First-principles data

DFT (r2SCAN) predicts that YCo4B2C (Cmmm) (elements: metals) has a minimum swap energy ΔE_swap over pairs of unlike atoms of 1.93 eV.
hybrid DFT (HSE06) gives FeIn2CrO6 (R3) a highest magnetic moment on any atom of 4.01 μB, a Js of 0.21 T and a min(E_non-FM) − EFM of -31 meV per magnetic atom.
RPBE predicts that the (0001) surface of Pd3Cu (P-3m1) (slab: large) has an E_ads(O) from RPBE of 1.47 eV, a RPBE Ead(OH) of 0.86 eV and a RPBE adsorption energy of O relative to that of OH of 0.60 eV.
hybrid DFT (HSE06) predicts that Cd2Zn3Se3S2 (P2_1) has a calculated electronic band gap of 2.3 eV.